| Crystal | Space group | Functional | Remark | Threshold energy for direct absorption of 1 per micrometer [eV] | Calculated absorption threshold measured from the band-gap energy [eV] | Threshold energy for direct absorption of 10 per micrometer [eV] | Linear absorption coefficient (direct transitions, 589 nm) [per μm] | Ideal PCE at 0.5 μm absorber thickness (direct transitions only) [%] |
|---|---|---|---|---|---|---|---|---|
| Ga1 O11 V3 Zn2 | P-1, triclinic | r2SCAN shifted to the HSE06 gap | - | 4.23 | 0.08 | 4.63 | 0.00 | 0.0 |
| PtH<sub>14</sub>C<sub>10</sub>O<sub>4</sub> | P-1, triclinic | r2SCAN+rVV10 shifted to the HSE06 gap | - | 3.65 | 0.14 | 3.82 | 0.00 | 0.7 |
| NaCaBrCl2 | P21/m | r2SCAN+rVV10 shifted to the HSE06 gap | - | 5.97 | 0.14 | 6.68 | 0.00 | 0.0 |
| C2H8Co3O10S2 | P21/c | r2SCAN+rVV10 shifted to the HSE06 gap | - | 4.62 | 0.17 | 4.73 | 0.00 | 0.0 |
| C13H21NaO4 | P1 | r2SCAN+rVV10 shifted to the HSE06 gap | - | 5.23 | 0.00 | 5.35 | 0.00 | 0.0 |
| C22H30Cl4N8Pd | P-1 | r2SCAN+rVV10 shifted to the HSE06 gap | - | 4.68 | 1.02 | 4.71 | 0.00 | 0.0 |
| Er1 Na2 O8 P1 W1 | Ibca, orthorhombic | r2SCAN shifted to the HSE06 gap | 4f levels left out | 6.52 | 0.04 | 6.77 | 0.00 | 0.0 |
| Ag1 Cl5 Mg1 Rb2 | Cmc2<sub>1</sub>, orthorhombic | r2SCAN+rVV10 shifted to the HSE06 gap | - | 4.60 | 0.21 | 6.96 | 0.00 | 0.0 |
| SrInTaO5 | C2/c | r2SCAN shifted to the HSE06 gap | - | 4.78 | 0.42 | 5.34 | 0.00 | 0.0 |
| La4 O7 S3 Si2 | I4<sub>1</sub>/amd, tetragonal | r2SCAN shifted to the HSE06 gap | - | 3.90 | 0.16 | 4.46 | 0.00 | 0.1 |
| Ba1 Mn1 Se4 Sr2 | Cmcm, orthorhombic | r2SCAN+rVV10 shifted to the HSE06 gap | - | 3.19 | 0.58 | 3.59 | 0.00 | 2.6 |
| F4 Rb1 Tl1 | Pbcm, orthorhombic | r2SCAN shifted to the HSE06 gap | - | 5.26 | 0.72 | 5.85 | 0.00 | 0.0 |
| K3 Pm2 Se6 Y1 | C2/m, monoclinic | r2SCAN+rVV10 shifted to the HSE06 gap | 4f levels left out | 3.36 | 0.69 | 3.48 | 0.00 | 1.6 |
| Br2 Lu2 O5 Sr3 | I4/mmm, tetragonal | r2SCAN shifted to the HSE06 gap | - | 5.52 | 0.66 | 6.22 | 0.00 | 0.0 |
| Al2 Cl1 I1 Se2 | Cm, monoclinic | r2SCAN+rVV10 shifted to the HSE06 gap | - | 4.01 | 1.18 | 4.93 | 0.00 | 0.9 |
| MgZn2TeO6 | C2/c | r2SCAN shifted to the HSE06 gap | - | 3.95 | 0.10 | 4.67 | 0.00 | 0.0 |